Task: estimate the HSE06 hybrid DFT result for SrFeSbO₅ (#15).
Answer: electronic contribution to the dielectric constant 3.70, index of refraction (n) 1.92, n_max − n_min 0.107, sub-bandgap reflectance 0.100 and electronic polarizability 12.4 Å³ per formula unit

Q: What does r2SCAN+U give for double perovskite Sr₂CoNbO₆ (#225)?
A: The Sr phonon band center is 132 cm-1, the Co phonon band center is 337 cm-1, the Nb phonon band center is 271 cm-1 and the O phonon band center is 433 cm-1.

Task: estimate the r2SCAN with spin–orbit coupling result for K2AgVS4 (Fddd).
Answer: undoped Seebeck coefficient at 900 K 684 uV/K

Task: estimate the r2SCAN meta-GGA result for MgBeSi2As4 (I-4).
Answer: stiffness matrix element C16 0.0 GPa